Simulation summary

ZrRuGa (Imma) / r²SCAN / density ρ: 8.813 g/cm3 / mean nearest-neighbour distance: 2.686 Å / a-axis lattice constant: 5.166 Å / lattice constant b: 5.420 Å / c-axis length: 7.052 Å / mean bond length between the Zr site and its 16 nearest neighbours: 3.079 Å
Li5Cu (No. 123) / r²SCAN / density ρ: 1.553 g/cm3 / mean nearest-neighbour distance: 2.736 Å / a-axis lattice constant: 2.878 Å / c-axis length: 12.68 Å / mean bond length between the Li site and its 12 nearest neighbours: 2.970 Å
In4AlN4Sb (No. 160) / r²SCAN / density ρ: 6.223 g/cm3 / mean nearest-neighbour distance: 2.146 Å / a-axis lattice constant: 3.642 Å / c-axis length: 46.27 Å / mean bond length between the N site and its 4 nearest neighbours: 2.177 Å
CaSe2 (No. 15) / HSE06 / density ρ: 4.208 g/cm3 / mean nearest-neighbour distance: 2.615 Å / a-axis lattice constant: 9.435 Å / lattice constant b: 4.545 Å / c-axis length: 8.464 Å / ∠(a, c) of the conventional cell: 120.6 deg